## triclinic NiMo$_2$O$_7$ (nickel molybdenum oxide) [P$\bar{1}$, No. 2]
an estimate of the branch point (r²SCAN+U+rVV10) results
remark: by a rule for s and p bands
charge neutrality level above the VBM: 1.12 eV